When AgAlPd$_2$ (P4/mmm) is calculated with RPA on RPBE's orbitals, for r2SCAN's lowest face, the surface energy by the RPA is 1.47 J/m².
When GeSiTi (Cmcm) is calculated with RPA on RPBE's orbitals, for r2SCAN's lowest face, the surface energy by the RPA is 1.43 J/m².